DFT results

At the HISS level, the InGaSe$_3$(010) surface (#9) (t$_{film}$ = 17.9 Å) shows an ionisation energy of 6.8 eV. According to LDA, the (110) surface of Zr3Se4 (C2/m) (10.4 Å film) has a density of states within about 0.2 eV of the Fermi energy of 0.642 states/eV per atom. At the HSE06 level, Ge substituting for Si (next to 3 Si, 5 Ta and 2 V) in Ta4V2Si5 (C2/c) (1 in 20) shows an energy of substitution of 0.6 eV. According to r2SCAN, the beta-strontium cyanamide(10-10) surface (t$_{film}$ = 5.7 Å) has an electron affinity (EA) of 2.6 eV. At the HSE06 level, a film, in (001) orientation, of AuBiO$_2$ (thickness: approx. 12 Å, indexing: ordered cell, substitution: Sb for outermost Bi) shows an electron affinity (EA) of 3.5 eV. At the LDA level, a neutral In interstitial in In$_2$Ga$_2$BAs$_5$ (#8) (cell size N$_{atoms}$ = 50) (remark: doubtful) shows a total magnetic moment per cell of 0.000 μ_B and a largest on-site spin moment of 0.000 μ_B. At the optB86b-vdW level, the Y$_3$NiAl$_3$Ge$_2$(10-10) surface (#189) (t$_{film}$ = 11.9 Å) shows a density of states within about 0.2 eV of the Fermi energy of 0.367 states/eV per atom. At the r2SCAN level, CaPd$_4$Ga$_2$Al (#166) shows a formation enthalpy of -0.7 eV atom⁻¹.